DFT results

Compound	Symmetry	Functional	Electronic DOS at the Fermi energy [per eV per atom]
CaRu2Zn2B	P4/mmm	r²SCAN	0.63
orthorhombic Nb₂RhZn	Pmmm	r²SCAN	0.57
monoclinic Fe₂P₃S	Pm	r²SCAN	0.18
VPtB	Cmcm	r²SCAN	0.58
cubic NiZr₆Br₁₅	Im-3m	r2SCAN+rVV10	0.41
orthorhombic ZrNiB₄	Cmmm	r²SCAN	0.29
BaMg7Al5	Imm2	r²SCAN	0.38
orthorhombic V₁₂Ga₃P	Pmmm	r²SCAN	1.07
Y4RhAl3	Pmm2	r²SCAN	0.74
hexagonal YMg₃Pd₂	P6/mmm	r²SCAN	0.51
rhombohedral Ba₄Ag₂In	R-3m	r²SCAN	0.64
tetragonal LaAu₂InSn	P4/nmm	r²SCAN	0.36